Calculated properties

wurtzite AlN in P63mc, Fe-on-Al substitution, charge +1, spin 2, about C3v symmetry, nucleus: Al with 4 N at 1.89 Å, 5.01 Å from the atom with the most spin
functional: r2SCAN on HSE06 geometries
remark: the isotropic part lacks core polarization
isotropic hyperfine parameter a for ²⁷Al: -0.52 MHz
b(²⁷Al) = (A∥ − A_iso)/2: 0.12 MHz

α-Al2O3, pair made of a Zr-on-Al substitution and a Ge-on-Al substitution, charge -1, spin 1/2, about C3 symmetry, nucleus: Zr with 6 O at 2.01 to 2.18 Å, part of the defect, 2.68 Å from the atom with the most spin
functional: DFT-HSE06
f-electron spin density integrated over the atomic PAW sphere: 0.001 electrons

SiO2 on (001) silicon, Si atom (bonded to 1 S at 2.18 Å and 3 Si at 2.33 to 2.41 Å; bonded to the added S; 0.8 Å into the Si from the interface) at a Si dangling bond (backed by three Si, a model of the Pb1 centre) with added S (charge +1; at the interface) in a stack
functional: DFT-HSE06
remark: one small model of the interface
ground-state IAO charge of Si: 0.11 e

m-ZrO2, Tc-on-Zr substitution, charge +1, spin 1, about C1 symmetry, nucleus: Tc with 7 O at 1.92 to 2.17 Å, part of the defect and with the most spin
functional: DFT-HSE06
remark: transition-metal guests' couplings missed their lab check; the orbital term is left out, and may be large
⁹⁹Tc HFC tensor principal component closest to zero: -256 MHz
⁹⁹Tc HFC tensor principal component (intermediate in magnitude): -336 MHz
largest-magnitude principal value of the ⁹⁹Tc hyperfine tensor: -406 MHz
core-polarisation contribution to the ⁹⁹Tc Fermi contact term: -83.0 MHz

amorphous In-Zn oxide (In:Zn = 5:1), O atom (bonded to 2 In and 1 Zn at 1.92 to 2.20 Å), defect-free, quenched sample 3
functional: r2SCAN with semicore states
remark: such values missed their lab check; a learned potential made the glass
electric quadrupole coupling constant C_Q of the O-17 nucleus: 2.91 MHz

α-cristobalite SiO2(101) with 4.9 single silanols per nm², band of the Si-O stretch of O bonded to La and Si (mixed with the antisymmetric Si-O stretch of O bonded to La and two Si; one mode per cell) at the reacting site before the step La-O-H* + Hf(NMe2)4 → La-O-Hf(NMe2)3* + HNMe2 (earlier: LaCp3 binds at O-H and loses Cp as CpH, then H2O replaces the grafted group's Cp with OH, releasing CpH (twice)), 1.6 nm² cell
functional: r2SCAN+rVV10
remark: such values missed their lab check in r2SCAN+rVV10; other bonds also changed, which the equation doesn't show
harmonic frequency: 1024 1/cm
ν̃_harm with H replaced by ²H: 1018 1/cm

HfZrO4 in Pc, pair made of an interstitial H atom and an Al-on-Zr substitution, polar orthorhombic phase, Hf and Zr in alternate (001) planes, charge -1, spin 1/2, about C1 symmetry, nucleus: Zr with 7 O at 2.06 to 2.28 Å, 3.47 Å from the atom with the most spin
functional: r2SCAN on HSE06 geometries
remark: this charge is never the stable one
spin-up minus spin-down electron count in the atom's Voronoi cell: 0.065 electrons

W-O bond breaking by HCl(aq) in WO3 modeled as a WO2(OH)-OWO2OH cluster, 3 further explicit waters, etchant at 1 mol/L, its parts already together, a path on which the metal first binds the new group
functional: PBE0-D3(BJ)/SMD//B3LYP-D4
remark: this method missed its lab check; includes the metal's uptake of water; the metal may hold too few waters; forms with a further bridge, which can be much lower, were left out
G(reactant complex) − G(separated reactants) at 25 °C: -17.2 kJ mol⁻¹
G_rel of the intermediate after coordination of a new non-water ligand to the metal and before bond cleavage (25 °C, reference: separated reactants): -31.3 kJ mol⁻¹
free energy of the second transition state (W–O bond breaking) relative to the isolated reactants at 25 °C: 12.3 kJ mol⁻¹
ΔG of the product complex vs. separated reactants (25 °C): -5.0 kJ mol⁻¹

surface reaction CCCHCHCC_ads → CCHCHCC_ads + C_ads over Rh(100)
functional: RPBE//rev-vdW-DF2
remark: not checked against measurements
ΔE_rxn (species adsorbed separately): -0.21 eV

Zn(C2H5)2* → Zn(C2H5)* + C2H5* on Mo(110) precovered with 5.3 Br atoms/nm², 1.12 nm² cell
functional: harmonic transition-state theory on optB88-vdW//rev-vdW-DF2
remark: the same calculation in rev-vdW-DF2 missed its lab check on clean surfaces' barriers; the layer rearranges into a higher form than its reference, and a lower one may exist; may be too fast, as any rise to the separated fragments isn't counted
log10(kf/s⁻¹) at 200 °C: 12.2
log10(kf/s⁻¹) at 300 °C: 12.3
log10(kf/s⁻¹) at 400 °C: 12.4
common logarithm of the reaction probability per surface collision from the gas phase at 300 °C, layer blocking not included: 0.0

monoclinic HfO2 in P21/c, C on O's site next to Ti on Hf's site, charge -1, spin 1/2, on the O site with 4 Hf at a mean 2.20 Å, about C1 symmetry, nucleus: Ti with 6 O at 1.93 to 2.36 Å and 1 C at 1.98 Å, part of the defect, 1.98 Å from the atom with the most spin
functional: DD-PBE0 on HSE06 geometries
remark: this charge is never the stable one
spin-up minus spin-down electron count in the atom's Voronoi cell: -0.028 electrons

insertion reaction ScBr3 + SiF2 → Sc(SiBrF2)Br2 in the gas phase
functional: CCSD(T)//ωB97X-D3(BJ)
remark: the same calculation in ωB97M-V missed its lab check on transition metals' reaction enthalpies; a species has a lower isomer; the bond is only partly broken in the product
ΔrH(298 K): -77.7 kJ mol⁻¹

cubic diamond (C), pair made of a vacancy and substitutional Ge, charge 0, spin 1, about D3d symmetry
functional: r2SCAN on HSE06 geometries
net unpaired spin on all carbon atoms combined: 2.02 electrons
net unpaired spin on all germanium atoms combined: -0.02 electrons

amorphous In-Ga-Zn oxide (In:Ga:Zn = 1:1:4), H atom (neighbours Zn at 1.73 Å (which has 3 O), In at 1.94 Å (5 O); nearest O at 2.70 and 2.75 Å) at an O vacancy holding one H (charge 0; as H on metal; the missing O was bonded to 1 In and 2 Zn; nearest metals Zn at 1.6 Å, In at 2.1 Å, In at 2.5 Å, Ga at 3.0 Å and Zn at 3.0 Å)
functional: HSE06 on r2SCAN geometries
remark: not checked against measurements; a learned potential made the glass; this form is never the stable one in HSE06
isotropic ¹H HFCC: 104 MHz
¹H hyperfine coupling tensor principal component (smallest in magnitude): 101 MHz
A_mid(¹H) (hyperfine principal value of intermediate magnitude): 102 MHz
principal hyperfine parameter Aii of ¹H (largest in magnitude): 110 MHz

F-doped amorphous In-Zn-O (one F_O, In:Zn = 1:3), mean over sites, Fermi level at the conduction band minimum, against ½F2 and ½O2
functional: DD-PBE0
remark: a learned potential made the glass; not checked against measurements; some sites trap no further electrons
defect formation energy, q = +1: -0.91 eV

CH3CH(CH3)OH on Ir(111) in the presence of preadsorbed Cp (1.9 × 10¹⁴ cm⁻²), 1.61 nm² cell
functional: optB88-vdW//rev-vdW-DF2
remark: the same calculation in rev-vdW-DF2 missed its lab check on clean surfaces; the layer has a lower arrangement that the search missed; the clean surface's cell may differ in width; it binds differently on the clean surface
change in adsorption energy relative to the clean surface (positive = weaker binding): 0.15 eV

Mg-Mo codoped zincblende GaN with 6.25% and 2.08% of the cations replaced, respectively, stress-free, one quasi-random Ga44Mg3MoN48 cell
functional: r2SCAN+rVV10
remark: the same calculation in HSE06 missed its lab check
theoretical band gap Eg (counting any defect levels): 1.54 eV

H-terminated Ge(110) (one H per surface Ge atom), etch step (*Ge)(*GeH)2GeH + NF2(g) → (*Ge)(*GeH)2Ge• + NHF2(g) (NF2• taking H), 1.36 nm² cell
functional: HSE06-D3(BJ)//r2SCAN+rVV10 with a ωB97M-V cluster correction
remark: not checked against measurements
energy change on adsorption of the intact reactant (negative if bound): -0.11 eV
reaction energy from separated reactants to separated products: -0.22 eV
energy of the adsorbed products relative to the separated reactants: -0.40 eV
E_des of the gaseous product: 0.18 eV

zircon-type HfSiO4, pair made of a Ti-on-Hf substitution and an Al-on-Si substitution, charge +1, spin 1, about C1 symmetry, nucleus: O with 1 Al at 1.80 Å and 2 Hf at 2.20 to 2.36 Å, with the most spin
functional: DFT-HSE06
smallest-magnitude principal value of the ¹⁷O hyperfine tensor: 38.4 MHz
¹⁷O principal hyperfine coupling constant (middle by magnitude): 39.3 MHz
largest-magnitude principal value of the ¹⁷O hyperfine tensor: -149 MHz
core contribution to the ¹⁷O Fermi contact term: 52.7 MHz

In-Zn-O in the amorphous phase (In:Zn at. ratio 1:1), O atom (bonded to 4 Zn; 2.85 Å from the defect) at interstitial H (charge -1; as H on metal; nearest metals Zn at 1.6 Å, Zn at 1.7 Å, In at 3.3 Å, Zn at 3.5 Å and In at 3.6 Å)
functional: HSE06 on r2SCAN geometries
remark: such values missed their lab check; a learned potential made the glass; usually not the lowest form at this charge
electric quadrupole coupling constant C_Q of the O-17 nucleus: 1.61 MHz

H3O⁺-assisted cleavage of the Si-Si bond in the silicon model cluster SiF3-SiH3 by HF in water, 3 further explicit waters, etchant at 1 mol/L, its parts already together, associative path
functional: ωB97M-V/SMD//B3LYP-D4
remark: this method missed its lab check
relative electronic energy of the pre-reactive complex (separated reactants set to zero): -27.5 kJ mol⁻¹
electronic energy of TS1 (Si–F bond formation and H transfer) relative to the separated reactants: -27.1 kJ mol⁻¹
Eel(adduct intermediate) − Eel(separated reactants): -42.9 kJ mol⁻¹
relative electronic energy of TS2 (Si-Si breaking and H transfer) vs. separated reactants: 69.2 kJ mol⁻¹
electronic energy of the post-reactive complex measured from the reactants at infinite separation: -145.5 kJ mol⁻¹

bare (100)-oriented copper surface, ordered monolayer of the carboxylic acid C12H22O2 (R-COOH → RCOO* + ½ H2, R = undec-10-enyl), 3.94 molecules per nm², 1 per cell
functional: rev-vdW-DF2
remark: this kind of calculation missed its lab check; such tilts were far too large
polar angle of the tail axis measured from the substrate normal: 49 degrees

O-adsorbed InP(110) (θ = 8.2 O/nm², initially adsorbate-free surface), reaction H2O(g) → O(surface) + H2(g), 1.47 nm² cell
functional: rev-vdW-DF2//r2SCAN+rVV10
remark: r2SCAN+rVV10 missed its lab check on metals; a rebuilt layer, which a real surface needn't reach
mean energy change of the reaction on going from zero to this coverage: -0.57 eV

amorphous form of In2O3, O atom (bonded to 4 In; 3.03 Å from the defect) at interstitial H (charge -1; as a hydroxyl; nearest metals In at 2.5 Å, In at 2.7 Å, In at 2.8 Å, In at 2.9 Å and In at 2.9 Å)
functional: HSE06 on r2SCAN geometries
remark: such values missed their lab check; a learned potential made the glass; it may ionize in a larger cell; metals trap two of the electrons, and in HSE06 such forms are almost never as stable as charge +1; includes a lasting rearrangement of the glass
electric quadrupole coupling constant C_Q of the O-17 nucleus: 1.50 MHz

interstitial carbon near the 4H-SiC(0001)/Al2O3 interface, 3.1 Å into the amorphous Al2O3 from interface 1, the Si face, (0001), of 4H-SiC against Al2O3, bonded to 1 Al + 2 O at charge +2, bonded to 4 Al at charge -4
functional: DFT-HSE06
remark: one site in one model; a metastable level; this method missed its lab check
Franck–Condon level for 0 → -1 above the valence band top of 4H-SiC: 3.13 eV
E_relax after vertical transition (0 → -1): 1.28 eV
Franck–Condon level for -1 → 0 above the valence band top of 4H-SiC: 0.59 eV
E_relax after vertical transition (-1 → 0): 1.26 eV
mass-weighted displacement ΔQ between charge states 0 and -1: 2.0 amu^½ Å

fluorine-on-oxygen substitutional defect in amorphous indium-gallium-zinc oxide (In:Ga:Zn molar ratio of 2:1:3), at an O site originally bonded to Zn at 1.89 Å, In at 2.05 Å, In at 2.12 Å
functional: HISS
remark: a learned potential made the glass; not checked against measurements; one site in one model
Fermi level, counted upwards from the conduction band minimum, at which the ion takes two electrons and parts into a neutral O vacancy and a distant ion (charge +1): 0.78 eV

gaseous Zn(iPr-amd)(C2H5), 10 Pa in 100 Pa of N2, iPr-amd: N,N'-diisopropylacetamidinate
functional: unimolecular rate theory on r2SCAN-D4//PBE0-D3(BJ)
remark: the same calculation in ωB97M-V missed its lab check on main-group rates; faster routes may be missing
log10(k_tot/s⁻¹) for one-step unimolecular decomposition at 400 °C: -0.4

Ti in P63/mmc, free-standing [0001] nanowire (d = 0.79 nm), 13 atoms per repeat, 300 K, current along the wire
functional: PBEsol on rescaled r2SCAN geometries
remark: not checked against measurements; partly reconstructed from the ideal cut; a lower magnetic state may have been missed
Sharvin conductance at a Fermi-level offset of -0.2 eV: 4.89 G₀
Sharvin conductance at a Fermi-level offset of -0.1 eV: 4.13 G₀
Sharvin conductance at a Fermi-level offset of +0.1 eV: 3.33 G₀
Sharvin conductance at a Fermi-level offset of +0.2 eV: 3.56 G₀

ZnTe in F-43m, Cl on Te's site next to interstitial H, charge 0, C2v symmetry
functional: PBEsol at r2SCAN's lattice
average distance between the defect H and its 2 neighbouring Zn atoms in a supercell of 64 lattice sites sampled at a single k-point: 1.727 angstrom
average distance between the defect Cl and its 2 neighbouring Zn atoms in a supercell of 64 lattice sites sampled at a single k-point: 2.384 angstrom

amorphous multicomponent oxide with In, Ga and Zn cations in a mole ratio of 1:2:1, Ga atom (neighbours O at 1.80, 1.85 and 1.86 Å; nearest metal Zn at 2.81 Å; 1.59 Å from the defect) with the most spin in its sphere at an O vacancy with one H 2.0 Å away (charge 0; as H on metal; the missing O was bonded to 2 Ga and 1 Zn; the metals nearest to the vacant site are Ga at 1.6 Å, Zn at 2.1 Å, Ga at 2.3 Å, Ga at 3.1 Å and Zn at 3.1 Å)
functional: LAK on r2SCAN geometries
remark: a learned potential made the glass; this form is never the stable one in HSE06
s-like net spin within the atom's PAW radius: 0.079 electrons
p-orbital spin population in the atom's PAW sphere: 0.107 electrons
net spin of d character in the atom's projector augmented-wave sphere: 0.011 electrons

reaction 6 AlH3(N(CH3)3)(g) + RuO4(g) → RuAl6(s) + 6 N(CH3)3(g) + 5 H2(g) + 4 H2O(g)
functional: ωB97M-V with measured sublimation enthalpies and rev-vdW-DF2's formation energy of the solid
remark: this method missed its lab check
reaction enthalpy ΔH at T = 298 K: -10.88 eV

sinoite (Si2N2O), pair made of a N-on-O antisite and an Al-on-Si substitution, charge 0, spin 1, about C1 symmetry, nucleus: N with 2 Si at 1.69 Å and 1 Al at 1.79 Å, 2.89 Å from the atom with the most spin, mean of 2 alike
functional: r2SCAN on HSE06 geometries
remark: in a test radical the isotropic part was over 25% off the all-electron value
a_iso(¹⁴N): 4.36 MHz
axial part b of the ¹⁴N hyperfine interaction (A∥ = a_iso + 2b): 1.92 MHz